At the HSE level, cubic CaYIr4 (F-43m, No. 216) shows a softest optical mode frequency at q = 0 (negative if unstable) of 22.34 cm^-1. At the OFR2 level, rhombohedral InGa2 (R-3m, No. 166) shows a volume per atom of 22.2 Å³/atom. According to r2SCAN+rVV10, rhombohedral GeAs2Te4 (R-3m, No. 166) (under uniaxial strain of -3.6% in the [1-100] direction, other dimensions fixed) (remark: doubtful: the gap is so narrow that the bands may be crossed or inverted) has a calculated band gap of 0.10 eV. According to r2SCAN+SOC, orthorhombic ordered In0.4Ga0.2Al0.4Sb (Imm2, No. 44) has a formation enthalpy of -0.24 eV atom⁻¹. At the r²SCAN level, cubic ZrRu2Ge (Fm-3m, No. 225) shows a lattice parameter along the a axis of 6.245 Å, a calculated density of 9.983 g cm⁻³, an average nearest-neighbor distance of 2.704 Å and an average distance between Ge and its 8 nearest neighbours of 2.704 Å. At the mBEEF level, triclinic VNIBr3 (P-1, No. 2) (remark: doubtful) shows an effective mass of electrons of 5.38 m₀. At the rSCAN level, trigonal Al4SeS3Cl4 (P3m1, No. 156) shows a calculated band gap of 4.19 eV. At the HSE level, tetragonal ScAu3Al2 (P4/mmm, No. 123) (remark: doubtful: it includes the strain energy of another functional's geometry) shows a formation enthalpy of -0.54 eV atom⁻¹.